First-principles data

1. CH$_4$ adsorbate on Mo$_5$Si$_3$(110), Si-terminated: optB88-vdW//rev-vdW-DF2 (remark: the same calculation in rev-vdW-DF2 missed its lab check) adsorption energy ΔE$_{ads}$ (exothermic negative) -0.19 eV
2. adsorbed SnCl$_4$ on unpassivated Si(100) with a p(2×2) buckled-dimer reconstruction, adsorbed as the whole molecule, 0.85 per square nanometre: ωB97M-V//r2SCAN+rVV10 (remark: the same calculation in r2SCAN+rVV10 missed its lab check; partly dissociated, with a bond stretched by over 18%; at best metastable, as a reacted form is lower in r2SCAN+rVV10) adsorbate binding energy E$_b$ (more negative = stronger binding) -4.24 eV
3. ZnEt2 adsorbed on 4H-SiC(0001), with one H on each top Si atom, coverage 0.64 per nm², intact: ωB97M-V//r2SCAN+rVV10 (remark: not checked against measurements) adsorbate binding energy E$_b$ (more negative = stronger binding) -0.47 eV
4. H$_2$S adsorbate on a bare diamond(100) slab, symmetric (2×1) dimer reconstruction, adsorbed as the whole molecule, 0.99 per square nanometre: HSE06-D3//r2SCAN+rVV10 (remark: the same calculation in r2SCAN+rVV10 missed its lab check; at best metastable, as a reacted form is lower in r2SCAN+rVV10) adsorbate binding energy E$_b$ (more negative = stronger binding) -0.29 eV
5. H$_2$S on beta-Si$_3$N$_4$ (10$\bar{1}$0) having 4.5 NH$_2$/nm² plus 4.5 NH/nm², adsorbed as the whole molecule, 0.76 per square nanometre: RPBE-D3//r2SCAN+rVV10 (remark: not checked against measurements) adsorbate binding energy E$_b$ (more negative = stronger binding) -0.47 eV
6. cyclo-CH(CH$_2$CH$_3$)CH$_2$CH$_2$CH$_2$CH$_2$ adsorbed on Ru(10$\bar{1}$1): rev-vdW-DF2 (remark: this method missed its lab check) adsorption energy ΔE$_{ads}$ (exothermic negative) -0.92 eV, ΔE$_{form}$ (ref. CH$_4$(g) and H$_2$(g)) 3.72 eV
7. H2O adsorbed on fluorinated MgO(111), with 13.1 bridging F per nm², adsorbed as the whole molecule, 1.09 per square nanometre: rev-vdW-DF2//r2SCAN+rVV10 (remark: not checked against measurements) adsorbate binding energy E$_b$ (more negative = stronger binding) -0.09 eV
8. SiMe3(OH) adsorbed on fluorinated monoclinic HfO2(-111), with 18.3 F per nm², adsorbed as the whole molecule, 0.76 per square nanometre: HSE06-D3//r2SCAN+rVV10 (remark: not checked against measurements; the surface is metastable, as it has a lower form; a bond of the surface opens) adsorbate binding energy E$_b$ (more negative = stronger binding) -1.64 eV